Simulation summary

## zeta-Ta4C3
DFT (r2SCAN) results
E_f: -0.71 eV/atom